DFT results

AM05 gives NbBiO4 (space group P2/c, monoclinic) a mean electronic relative permittivity of 6.919 and a long-wavelength refractive index (mean over directions) of 2.630.
PBEsol predicts that vacancy-ordered double perovskite TiCs2Cl6 has a mean electronic relative permittivity of 3.308, a long-wavelength refractive index (mean over directions) of 1.819 and a birefringence (extraordinary less ordinary index) of 0.000.